Simulation summary

Mg2NiGe (#139) / DFT-PBE / ρ_calc: 4.61 g/cm^3 / ΔE vs. competing phases: 226 meV/atom / cohesive energy: 2.97 eV per atom / DOS at the Fermi level: 0.41 per eV per atom
Rb2NaPrAs2 (#115) / DFT (r2SCAN) / ρ_calc: 3.92 g/cm^3 / ΔE vs. competing phases: 1 meV/atom
V2CoB2 (#65) / DFT-PBE / ρ_calc: 6.37 g/cm^3 / ΔE vs. competing phases: 63 meV/atom / cohesive energy: 6.28 eV per atom / DOS at the Fermi level: 0.65 per eV per atom
LaThTaO6 (#9) / DFT (r2SCAN) / ρ_calc: 8.44 g/cm^3 / ΔE vs. competing phases: 29 meV/atom / cohesive energy: 7.59 eV per atom
RbZn4SiSb2 (#123) / r2SCAN+rVV10 / ρ_calc: 5.41 g/cm^3 / cohesive energy: 2.40 eV per atom / DOS at the Fermi level: 0.275 per eV per atom
half-Heusler TiPdSn / DFT-PBE / ρ_calc: 7.56 g/cm^3 / ΔE vs. competing phases: -67 meV/atom / cohesive energy: 4.64 eV per atom
LiBe2BS4 (#31) / DFT-PBE / ρ_calc: 2.30 g/cm^3 / cohesive energy: 4.36 eV per atom
BaNiF5 (#123) / r2SCAN+U / ρ_calc: 4.50 g/cm^3 / ΔE vs. competing phases: 85 meV/atom
NaBSe3 (Cc), no spin / r2SCAN+rVV10 / ρ_calc: 4.00 g/cm^3 / cohesive energy: 3.62 eV per atom
L12 ZrRh3 / DFT (r2SCAN) / ρ_calc: 10.95 g/cm^3 / ΔE vs. competing phases: -113 meV/atom / cohesive energy: 6.24 eV per atom / DOS at the Fermi level: 0.81 per eV per atom
CuHgSbTeSe2 (#36) / r2SCAN+rVV10 / ρ_calc: 6.85 g/cm^3 / ΔE vs. competing phases: 91 meV/atom / cohesive energy: 2.72 eV per atom
Fe4Ni5Si3 (#44) / DFT (r2SCAN) / ρ_calc: 7.52 g/cm^3 / ΔE vs. competing phases: 62 meV/atom / cohesive energy: 4.97 eV per atom / DOS at the Fermi level: 0.52 per eV per atom
LaBiSb4 (#12) / DFT (r2SCAN) / ρ_calc: 7.18 g/cm^3 / ΔE vs. competing phases: 26 meV/atom / cohesive energy: 3.23 eV per atom / DOS at the Fermi level: 0.21 per eV per atom
CsZnFeF6 (#74) / r2SCAN+U / ρ_calc: 4.31 g/cm^3
TaOsSb (#216) / DFT-PBE / ρ_calc: 13.55 g/cm^3 / cohesive energy: 6.63 eV per atom
Ce2HfO6 (#139) / r2SCAN+rVV10 / ρ_calc: 8.26 g/cm^3 / ΔE vs. competing phases: 74 meV/atom / cohesive energy: 7.34 eV per atom
Hf2CBr2 (#166) / r2SCAN+rVV10 / ρ_calc: 9.01 g/cm^3 / cohesive energy: 6.20 eV per atom / DOS at the Fermi level: 0.19 per eV per atom
AcAu2 (#141) / DFT-PBEsol / ρ_calc: 13.15 g/cm^3 / DOS at the Fermi level: 0.51 per eV per atom
Tl2IBr (#141) / DFT (r2SCAN) / ρ_calc: 6.27 g/cm^3 / ΔE vs. competing phases: 12 meV/atom / cohesive energy: 2.54 eV per atom
CuCoMnF6 (P1) / r2SCAN+U / ρ_calc: 4.37 g/cm^3 / ΔE vs. competing phases: 35 meV/atom
Ca4UO5 (R-3m) / r2SCAN+U / ρ_calc: 5.61 g/cm^3 / ΔE vs. competing phases: 93 meV/atom / DOS at the Fermi level: 0.15 per eV per atom
Sr2La6O11 (#12) / DFT (r2SCAN) / ρ_calc: 5.90 g/cm^3 / cohesive energy: 6.55 eV per atom
CaAl2Si2-type BaMg2As2 / DFT-PBE / ρ_calc: 4.07 g/cm^3 / ΔE vs. competing phases: -119 meV/atom / cohesive energy: 3.13 eV per atom
YCoBN (#129) / DFT-PBE / ρ_calc: 6.32 g/cm^3 / ΔE vs. competing phases: -39 meV/atom / cohesive energy: 6.27 eV per atom / DOS at the Fermi level: 0.27 per eV per atom
K7Te8 (#10) / DFT (r2SCAN) / ρ_calc: 3.29 g/cm^3 / ΔE vs. competing phases: 74 meV/atom / cohesive energy: 2.50 eV per atom / DOS at the Fermi level: 0.41 per eV per atom
La2NbSiN5 (#9) / DFT (r2SCAN) / ρ_calc: 6.32 g/cm^3 / ΔE vs. competing phases: -17 meV/atom / cohesive energy: 6.30 eV per atom
GeAsS (#156) / r2SCAN+D4 / ρ_calc: 4.44 g/cm^3 / DOS at the Fermi level: 0.066 per eV per atom
ThMo3C4 (#223), spin polarization neglected / DFT-PBE / ρ_calc: 8.77 g/cm^3 / cohesive energy: 6.51 eV per atom / DOS at the Fermi level: 1.22 per eV per atom
LuReB4 (#65) / DFT (r2SCAN) / ρ_calc: 11.18 g/cm^3 / cohesive energy: 6.74 eV per atom / DOS at the Fermi level: 0.302 per eV per atom
Cs2UO4 (cesium uranate) (#139) / DFT (r2SCAN) / ρ_calc: 6.50 g/cm^3 / ΔE vs. competing phases: -111 meV/atom / cohesive energy: 5.44 eV per atom [expt.: density 6.59 g/cm³ (ceramic, 298 K, theoretical density from X-ray lattice parameters, spark plasma sintered sample, powder XRD)]
Mn9Se8Br2 (#3) / r2SCAN+rVV10 / ρ_calc: 4.43 g/cm^3 / ΔE vs. competing phases: 75 meV/atom / cohesive energy: 3.83 eV per atom
Mn2CuBi2 (P-6m2) / DFT (r2SCAN) / ρ_calc: 9.20 g/cm^3 / cohesive energy: 2.84 eV per atom / DOS at the Fermi level: 0.439 per eV per atom